Calculated properties

At the HSE level, the point defect Mn_Pt in cubic NaPt₃O₄ [Pm3̄n] (1/12 substitution) shows a density of states within about 0.4 eV of the Fermi level of 0.105 states/eV per atom, a spin polarisation near the Fermi level of 25.94 %, a net spin moment of the cell of 3.581 μB and a largest spin moment on one atom of 3.422 μB.

According to r²SCAN, Zr2Nb2Ta4SiGe3 [I4mm] has a density of states within about 0.4 eV of the Fermi level of 0.405 states/eV per atom and an energy of mixing from ZrNbTa2Ge2 and ZrNbTa2Si2 in the P4mm structure of -3.921 meV/atom.

At the HSE12s level, Ca substituting for Sr in Sr2Au3Al6 [P31m] (1 in 6) shows a density of states within about 0.4 eV of the Fermi level of 0.344 states/eV per atom.

According to AM05, the point defect Au_Nb in WC-type niobium nitride (1/27 substitution) (remark: doubtful: the average over energy may be far from the value at the Fermi level itself, and can even change the other way) has a density of states within about 0.4 eV of the Fermi level of 0.150 states/eV per atom.

According to GGA-PBEsol, the point defect Ga_Ni⁰ in cubic MnRhNiGa [F4̄3m] (32-atom host supercell) has a density of states within about 0.4 eV of the Fermi level of 0.590 states/eV per atom, a spin polarisation near the Fermi level of -12.52 %, a net spin moment of the cell of 34.36 μB and a largest spin moment on one atom of 3.465 μB.

At the LDA (VWN) level, the point defect Hᵢ⁰ in monoclinic Zr₃Nb₂N₅ [C2/m] (30-atom host supercell) shows a density of states within about 0.4 eV of the Fermi level of 0.310 states/eV per atom.

According to r²SCAN, tetragonal CaPtPdGa₂ [P4/nmm] has a density of states within about 0.4 eV of the Fermi level of 0.453 states/eV per atom.

According to GGA-PBEsol, the point defect Ru_Pd in L12 FePd₃ (1/24 substitution) (remark: doubtful: the average over energy may be far from the value at the Fermi level itself, and can even change the other way) has a density of states within about 0.4 eV of the Fermi level of 1.042 states/eV per atom and a spin polarisation near the Fermi level of -39.70 %.

According to GGA-PBEsol, the point defect In_Al (site 6 of 10) in trigonal AgAl₅ [P3m1] (1/40 substitution) has a density of states within about 0.4 eV of the Fermi level of 0.378 states/eV per atom.

According to OFR2, a substitutional vanadium impurity at the Ta site (site 1 of 4) in cubic Ta₁₅W [Pm3̄m] (1/30 substitution) has a density of states within about 0.4 eV of the Fermi level of 1.282 states/eV per atom.

According to r²SCAN, the point defect V_Zn⁰ (site 3 of 4) in monoclinic Mg₃RhZn₈ [Cm] (36-atom host supercell) (remark: doubtful: a label or description may not fit the structure that was computed) has a density of states within about 0.4 eV of the Fermi level of 0.255 states/eV per atom.

According to HISS, tetragonal Cs₂HgF₅ [P4/mmm] has a density of states within about 0.4 eV of the Fermi level of 0.342 states/eV per atom.

According to LDA, WIr [Cmmm] has a density of states within about 0.4 eV of the Fermi level of 0.728 states/eV per atom.

According to HSE, the point defect Bᵢ⁰ in orthorhombic Cu₁₄AlSn [Amm2] (48-atom host supercell) has a density of states within about 0.4 eV of the Fermi level of 0.221 states/eV per atom.

According to rVV10+SOC, 4Hb-tantalum disulfide has a density of states within about 0.4 eV of the Fermi level of 0.541 states/eV per atom.

At the r2SCAN-L level, orthorhombic diniobium carbide (Nb₂C) [Pnma] shows a density of states within about 0.4 eV of the Fermi level of 0.435 states/eV per atom.

At the HISS level, the point defect V_Zn⁰ in tetragonal Zr₂AuZn [I4/mmm] (32-atom host supercell) shows a density of states within about 0.4 eV of the Fermi level of 0.770 states/eV per atom.

According to mTASK, the point defect Sb_Mo in delta1-molybdenum mononitride (doped with 5.56% antimony) has a density of states within about 0.4 eV of the Fermi level of 0.488 states/eV per atom.

According to LDA, the point defect Ag_Rh in orthorhombic Ir₅Rh [Amm2] (1/6 substitution) has a density of states within about 0.4 eV of the Fermi level of 1.249 states/eV per atom.

According to GGA-PBEsol, the point defect Fe_Bi in rhombohedral Sr₃BiO₆ [R3̄] (1/4 substitution) has a density of states within about 0.4 eV of the Fermi level of 0.761 states/eV per atom, a spin polarisation near the Fermi level of -31.70 %, a net spin moment of the cell of 6.806 μB and a largest spin moment on one atom of 2.178 μB.

At the optB88-vdW level, tetragonal La₂RuIrP₂O₂ [P4̄m2] shows a density of states within about 0.4 eV of the Fermi level of 0.177 states/eV per atom.

At the HSE level, the point defect Nb_V (site 2 of 2) in tetragonal V₄MoRh₅ [P4/mmm] (doped with 25% niobium) shows a density of states within about 0.4 eV of the Fermi level of 0.723 states/eV per atom.

According to HSEsol, the point defect As_Sn in tetragonal Pd₉CuSn₂ [P4/mmm] (1/4 substitution) has a density of states within about 0.4 eV of the Fermi level of 0.558 states/eV per atom.

According to GGA-PBEsol, Al substituting for Ge (4-fold site) in LiLaGe2 [Pnma] (1 in 16) has a density of states within about 0.4 eV of the Fermi level of 0.296 states/eV per atom.

According to optB86b-vdW, tetragonal HfPdCu [P4/mmm] has a density of states within about 0.4 eV of the Fermi level of 0.463 states/eV per atom.

According to MS-B86bl, orthorhombic SmRh₂Si₂ [Fmmm] has a density of states within about 0.4 eV of the Fermi level of 1.041 states/eV per atom and a spin polarisation near the Fermi level of 66.02 %.

According to r2SCAN+SOC, tetragonal Au₂Ag₃ [I4/mmm] has a density of states within about 0.4 eV of the Fermi level of 0.240 states/eV per atom.

According to GGA-PBEsol, the point defect V_Zn⁰ in tetragonal YPt₂Zn [P4/mmm] (32-atom host supercell) has a density of states within about 0.4 eV of the Fermi level of 0.245 states/eV per atom.

At the GGA-PBEsol level, monoclinic Cu₂Cr₃TaS₈ [P2/m] (remark: not the ground state) shows a density of states within about 0.4 eV of the Fermi level of 0.335 states/eV per atom, a spin polarisation near the Fermi level of 31.20 % and a largest spin moment on one atom of 2.598 μB.

At the BEEF-vdW level, Ta substituting for Au (next to 10 Au and 2 Sn) in Au5Sn [R32] (1 in 20) shows a density of states within about 0.4 eV of the Fermi level of 0.357 states/eV per atom.

According to LDA, tetragonal LaCoIn₅ [P4/mmm] has a density of states within about 0.4 eV of the Fermi level of 0.471 states/eV per atom.

At the LDA level, the point defect V_La⁰ (next to 4 Br and 2 Cl) in monoclinic ordered La₂Br₂.₅Cl₀.₅ [C2/m] (30-atom host supercell) shows a density of states within about 0.4 eV of the Fermi level of 0.393 states/eV per atom.